Simulation summary

formula, space group, case, method, result
MgTeCl6, P-31c, -, r2SCAN+rVV10, magnetic moment 0.00 μB/atom
YRuSi, Pnma, -, r2SCAN meta-GGA, density 6.76 g/cm³; energy above competing phases 20 meV/atom; cohesive energy 5.89 eV/atom; states at Fermi level 0.76 per eV per atom
trigonal ordered ScHf1.5Ti3.5N6, No. 164, -, "r2SCAN, from the optical spectrum", plasma energy of the free electrons 5.76 eV
pyrite FeS2, Pa-3, "temperature: 300, carriers: holes, doping: 19", r2SCAN meta-GGA, "rate at which polar phonons scatter holes in the pure crystal at 300 K 6.7 per ps; holes' deformation potential 0.3 eV; electronic permittivity, as AMSET was given it 15.1"